DFT (r2SCAN) run on Fe3Al2O2N (I-4m2) finished: volume per atom = 11.3 Å³/atom
DFT (r2SCAN) run on Hg2In30O46(O2) (P1, triclinic) finished: volume per atom = 13.2 Å³/atom
the study of doping limits (r2SCAN+rVV10, against HSE06's band edges) run on ordered In0.2Al0.8Sb (Imm2, orthorhombic) finished: n-type doping limit below the conduction band minimum = 0.09 eV, EF − EV at the p-type doping limit = -0.56 eV
hybrid DFT (HSE06) run on BeWO4 (P63mc) finished: volume per atom = 19.7 Å³/atom